At the DFT (r2SCAN) level, the (001) surface plane of Ga9As8N (P1) shows a surface energy of 0.85 J/m².

At the DFT (r2SCAN) level, the (001) surface of HfAu2 (I4/mmm) shows a surface energy of 1.68 J/m².

At the DFT (r2SCAN) level, the (0001) surface plane of MoZnN2 (P63/mmc) shows a surface energy of 1.58 J/m².

At the DFT (r2SCAN) level, the (102) surface plane of AlCuSi2N4 (I-4) (remark: may be polar) shows a surface energy of 2.47 J/m².

According to DFT (r2SCAN), the (100) surface of Na2Tl5Ag3Mg2Hg2S14 (C222) has a surface energy of 0.28 J/m².

According to DFT (r2SCAN), the (100) surface of Y11AgNb3IO28 (P2) (remark: may be polar) has a surface energy of 1.01 J/m².

At the DFT (r2SCAN) level, the (110) surface plane of Ga2NiO4 (Imma) shows a surface energy of 1.61 J/m².

At the r²SCAN+rVV10 level, the (010) surface of Gd2IrTe (Cmcm) shows a surface energy of 0.34 J/m².

According to DFT (r2SCAN), the (210) surface of HfZrO4 (Pban) has a surface energy of 1.55 J/m².

At the r²SCAN+D4 level, the (001) surface plane of HgBiO2Cl (C2/m) shows a surface energy of 0.38 J/m².

At the r²SCAN+rVV10 level, the (211) surface plane of Al2RhNi (Fm-3m) (nonmagnetic calculation) shows a surface energy of 2.28 J/m².

At the DFT (r2SCAN) level, the (121) surface plane of Al14Ca12O33 (I-4) (remark: may be polar) shows a surface energy of 1.24 J/m².